Computed values

When In0.6875Ga0.3125As0.75Sb0.25/GaSb, (001) orientation, at the in-plane lattice constant of GaSb is calculated with HSE06 + spin-orbit coupling, the conduction-band edge of GaSb above that of In0.6875Ga0.3125As0.75Sb0.25 is 0.790 eV, the valence-band edge of In0.6875Ga0.3125As0.75Sb0.25 above that of GaSb is -0.299 eV, the calculated Eg(In0.6875Ga0.3125As0.75Sb0.25) is 0.098 eV and the calculated Eg(GaSb) is 0.589 eV.

When hexagonal Re(0001)/monoclinic V2O5(001) is calculated with r2SCAN+rVV10 with HSE06 band edges (remark: this method failed a lab check: a barrier's change between two metals on one substrate), the φBn is 0.29 eV and the φBp is 2.54 eV.

When cubic GaN(110) with a bcc Ta(110) overlayer is calculated with r2SCAN+rVV10 (remark: this method failed a lab check: work of separation), the work of interfacial separation is 3.93 J m⁻².

When crystalline V3W on an a-ZrO2 substrate, with 7 interfacial O atoms per nm² is calculated with r2SCAN meta-GGA (remark: a learned potential made the glass), the vacuum work function of the separated metal slab is 5.112 eV and the unrelaxed work of adhesion is 2.615 J m⁻².